{"formula": "clean monoclinic HfO₂(1̄11) slab", "case": "Br atom (in Br3Si; bonded to Si) of reacted SiBr4 (split into Br3Si (on Hf and O) and Br (on Hf)), areal coverage of 0.76 per square nanometer", "xc": "HSE06 ΔSCF on r2SCAN+rVV10 geometries", "remark": "its lab check passed, but had no case like this; other products may be lower", "binding energy E_b of the bromine 3d5/2 level with respect to the vacuum level of the surface without adsorbates (calibrated to one measured line) [eV]": 75.95}
{"formula": "palladium replacing one silicon atom in the topmost atomic plane of the cobalt/silicon-terminated (100) surface of CoSi", "xc": "BEEF-vdW on rescaled rev-vdW-DF2 geometries", "remark": "the same calculation in rev-vdW-DF2 missed its lab check on pure metals", "energy of segregation from the corresponding site 4.4 Å deep to this site (negative if favorable) [eV]": -0.91}
{"formula": "a single Os adatom on bare InP(110)", "xc": "HSE06//r2SCAN+rVV10", "remark": "the same calculation in r2SCAN+rVV10 missed its lab check on barriers; the adatom is metastable, as it's lower once it enters or rearranges the surface; it may sink or react before it hops; assumes that the spin changes freely along the path", "E_d (hopping, easiest direction) [eV]": 1.040}
{"formula": "the reaction Rh(CH2CHCHCH2)(Cp)* → Rh(CH2CHCHCH)(Cp)* + H* on Rh(100)", "xc": "harmonic transition-state theory on rev-vdW-DF2", "remark": "this method missed its lab check on barriers; it probably has a faster way to split", "log10 of the reactive sticking coefficient at 300 °C": 0.0}
{"formula": "clean Cu(111)", "case": "N atom (bonded to O and Co, and to 2 Cu of the surface) of intact adsorbed Co(CO)3(NO), areal coverage of 1.14 per square nanometer", "xc": "r2SCAN ΔSCF on r2SCAN+rVV10 geometries", "remark": "not checked against measurements", "N 1s CLS with the bare substrate's work function added, vs. gaseous Co(CO)₃(NO) (N site bonded to O and Co) [eV]": -5.28, "initial-state part of the N 1s shift (relative to N bonded to O and Co in gaseous Co(CO)3(NO), after adding the adsorbate-free surface's work function) [eV]": -1.55, "final-state (screening) part of the N 1s shift (relative to N bonded to O and Co in gaseous Co(CO)3(NO), after adding the adsorbate-free surface's work function) [eV]": -3.73}
{"formula": "amorphous indium zinc oxide with an atomic In:Zn ratio of 1:2", "case": "Zn atom (bonded to 5 O; 3.44 Å from the defect) at interstitial H (charge +1; as a hydroxyl; nearest metals Zn at 2.5 Å, Zn at 2.6 Å, Zn at 2.6 Å, Zn at 2.7 Å and Zn at 2.9 Å)", "xc": "r2SCAN", "remark": "not checked against measurements; a learned potential made the glass; without the cell's charged background, about 0.2 eV higher per unit of positive charge; with the core hole its sign may differ", "ΔE_B(Zn 1s, initial state) with respect to the pristine-film Zn average [eV]": -0.53, "initial-state Zn 1s core-level shift (CLS) from the same atom's binding energy in the pristine structure [eV]": 0.00}
{"formula": "freestanding Hf₀.₅Zr₀.₅O₂ membrane with (011) faces and 8 cation layers, derived from the monoclinic P21/c polymorph", "case": "Hf and Zr on alternate atomic planes, top and bottom surfaces each with 1 × (2 Cl in place of one O) per 38 Å² cell", "xc": "r2SCAN+rVV10", "remark": "not checked against measurements", "average bond length d_avg in cation layer 1 counted from the side where the vacuum level is higher [Å]": 2.175, "average bond length d_avg in cation layer 2 counted from the side where the vacuum level is higher [Å]": 2.125, "average bond length d_avg in cation layer 3 counted from the side where the vacuum level is higher [Å]": 2.132, "average bond length d_avg in cation layer 4 counted from the side where the vacuum level is higher [Å]": 2.132, "average bond length d_avg in cation layer 5 counted from the side where the vacuum level is higher [Å]": 2.132, "average bond length d_avg in cation layer 6 counted from the side where the vacuum level is higher [Å]": 2.132}
{"formula": "amorphous SiOₓ with x = 1.5 (modelled as Si44O66)", "case": "one N2 molecule, at one cell's bottleneck, in a ring of 7 Si and 7 O atoms, centred 2.27 Å from the nearest atom of the undisturbed glass, closest contact N to O 2.54 Å", "xc": "rev-vdW-DF2 on r2SCAN+rVV10 geometries", "remark": "not checked against measurements; the glass is a bond-switching model; a lower site may be missing; the top is approximate, as no saddle converged", "bottleneck energy of the easiest diffusion path through the glass, relative to the most stable site [eV]": 1.27}
{"formula": "c-silicon", "case": "defect pair of a substitutional Sn dopant and interstitial C, spin-polarized, total moment 0 μB at charge state 0 and 1 μB at charge state -1", "xc": "r2SCAN", "remark": "such values missed their lab check", "PL band width W(0 K) for hole capture by the -1 state [eV]": 0.11}
{"formula": "unpassivated GaSb(110) surface", "case": "etch step CH3Cl(g) → CH3 (on 1 Sb) + Cl (on 1 Ga) (CH3Cl breaking its C-Cl bond), supercell cross-section 1.58 nm²", "xc": "r2SCAN+rVV10", "ΔZPE‡ (relative to the adsorbed state) [eV]": -0.03, "vibrational zero-point correction to the saddle-point energy relative to the infinitely separated reactants [eV]": -0.01, "zero-point energy correction to the adsorption energy prior to reaction [eV]": 0.02, "ZPE correction to the reaction energy (separated reactants → product) [eV]": -0.02}
{"formula": "gas-phase dissociation FeCp(CO) → Fe(CO) + Cp", "xc": "CCSD(T)//ωB97X-D3(BJ)", "remark": "not checked against measurements; some of this molecule's thresholds have a large triples correction; a ground state's spin is unsure", "bond dissociation energy at 0 K [eV]": 4.40}
{"formula": "α-quartz silicon dioxide", "case": "defect pair of a Hf substitutional on Si and a N substitutional on O, charge +2, spin 1/2, about C1 symmetry, nucleus: O with 2 Si at 1.58 to 1.64 Å, 2.76 Å from the atom with the most spin", "xc": "r2SCAN on HSE06 geometries", "quadrupolar coupling constant χ of oxygen-17 [MHz]": -5.13, "Voronoi spin population of the atom [electrons]": 0.024}
{"formula": "sapphire (aluminum oxide)", "case": "defect pair of a La substitutional on Al and a Si substitutional on Al, C1-symmetric defect with net charge -1", "xc": "PBEsol at r2SCAN's lattice", "average Si–O bond length over 3 bonds to the defect Si [Å]": 1.717}
{"formula": "polar orthorhombic (Pca21) Hf0.5Zr0.5O2 with Sr on 6.25% of the cation sites and W on 6.25% of the cation sites", "case": "stress-free, one quasi-random Hf14Zr14Sr2W2O64 cell, uniform polarization reversal through the tetragonal structure", "xc": "LDA", "remark": "the same calculation in r2SCAN+rVV10 missed its lab check; real films switch at far lower fields", "E_c,int from the path's maximum slope, forward direction [MV/cm]": 8.2, "E_c (intrinsic, max. path slope, backward) [MV/cm]": 9.1}
{"formula": "amorphous indium zinc oxide with an atomic In:Zn ratio of 1:3", "case": "H atom (of a hydroxyl; nearest O at 0.967 and 2.06 Å; its O has Zn at 1.92 Å (which has 4 O), Zn at 2.13 Å (4 O)) at interstitial H (charge -1; as a hydroxyl; nearest metals Zn at 2.5 Å, Zn at 2.6 Å, Zn at 2.7 Å, Zn at 2.7 Å and In at 2.9 Å)", "xc": "HSE06 on r2SCAN geometries", "remark": "such values missed their lab check, which had only other elements; a learned potential made the glass; it may ionize in a larger cell; metals trap two of the electrons, and in HSE06 such forms are almost never as stable as charge +1; includes a lasting rearrangement of the glass", "C_Q(²H) [MHz]": 0.289, "asymmetry η_Q of the quadrupole coupling tensor": 0.04}
{"formula": "reaction Co(tmeda)Cl2* + Si* → Co(tmeda)Cl* + SiCl* on Co/Si-terminated CoSi2(110)", "case": "tmeda: tetramethylethylenediamine", "xc": "RPBE//rev-vdW-DF2", "E_TS − E_IS, with the reactants adsorbed separately as the initial state [eV]": 0.33}
{"formula": "amorphous In-Ga-Zn-O (In:Ga:Zn = 3:1:1)", "case": "O atom (bonded to 2 In and 1 Ga; 3.73 Å from the defect) at an O vacancy with one H 2.8 Å away (charge -1; as H on metal; the missing O was bonded to 3 In and 1 Ga; the metals nearest to the vacant site are Ga at 1.4 Å, In at 2.0 Å, In at 2.5 Å, In at 3.6 Å and Ga at 3.9 Å)", "xc": "HSE06 on r2SCAN geometries", "remark": "such values missed their lab check; a learned potential made the glass; metals trap two of the electrons, and in HSE06 such forms are almost never as stable as charge +1", "¹⁷O quadrupolar coupling constant C_Q [MHz]": 5.59}
{"formula": "Ru(acac)3 adsorbed on Al-terminated RuAl(100) precovered with 11.2 H per nm²", "case": "1.61 nm² cell, acac: acetylacetonate", "xc": "optB88-vdW//rev-vdW-DF2", "remark": "the same calculation in rev-vdW-DF2 missed its lab check on clean surfaces", "energy of adsorption (negative = exothermic) [eV]": -5.48, "adsorption energy penalty vs. the clean surface (positive = weaker binding) [eV]": -1.63}
{"formula": "amorphous indium zinc oxide with an atomic In:Zn ratio of 2:1", "case": "Zn atom (neighbours O at 1.97, 1.98, 2.03 and 2.04 Å; nearest metal Zn at 3.03 Å), pristine structure from quench run 7", "xc": "HSE06 ΔSCF on r2SCAN geometries", "remark": "not checked against measurements; a learned potential made the glass", "XPS chemical shift ΔE_b of the Zn 2p level relative to its mean in the defect-free film [eV]": -0.04}
{"formula": "rhenium", "sg": "No. 194", "case": "free-standing (0001) nanofilm (thickness 2.23 nm), number of atomic layers: 10, T: 300 K, transport axis: [112̄0]", "xc": "RPBE on rescaled r2SCAN geometries", "remark": "not checked against measurements", "ballistic conductance normalised to width [G₀/nm]": 30.0, "conductance per unit cross-section in the ballistic limit [×10¹⁵ S/m²]": 1.03, "conductance per unit cross section relative to bulk in the ballistic limit": 0.938, "conductivity relative to bulk at the same constant relaxation time": 0.932}
{"formula": "1.9 HCl/nm² adsorbed on hydroxylated monoclinic ZrO₂(001) with an initial bridging-OH coverage of 7.5 nm⁻²", "case": "1.07 nm^2 surface supercell", "xc": "HSE06//r2SCAN+rVV10", "vacuum potential energy step change from the unmodified surface, relative to the deep-slab potential [eV]": 0.54}
{"formula": "H₃O⁺-assisted cleavage of the Si–N bond of Si(NH₂)₃-N(SiH₃)₂ (a Si3N4 model cluster) by H₃PO₄ in water", "case": "3 extra explicit H2O, [preassociated etchant] = 1 M, associative mechanism", "xc": "ωB97M-V/SMD//B3LYP-D4", "remark": "this method missed its lab check", "G_rel of the reactant complex (RC) at 25 °C, with the infinitely separated reactants set to zero [kJ mol⁻¹]": -23.6, "Gibbs free energy change at 25 °C from the separated reactants to transition state 1 (Si-O bond-forming step) [kJ mol⁻¹]": -10.0, "ΔG(IM2) relative to isolated reactants (adduct, T = 25 °C) [kJ mol⁻¹]": -67.8, "relative Gibbs energy of the third transition state (Si-O bond formation, 25 °C, separated reactants = 0) [kJ mol⁻¹]": -61.9}
{"formula": "diniobium nitride", "sg": "No. 162", "case": "Zn diffusion via vacancies, substitutional on the Nb site, paired with V_Nb", "xc": "RPBE on r2SCAN geometries", "remark": "the same calculation in r2SCAN missed its lab check", "diffusion activation energy at constant vacancy concentration [eV]": 2.78}
{"formula": "Al₃Ni₂", "sg": "No. 164", "case": "free-standing (112̄0) nanofilm (thickness 0.8 nm), 4-atomic-layer-thick film", "xc": "r2SCAN", "Fermi-level DOS per atom [states/(eV atom)]": 0.368}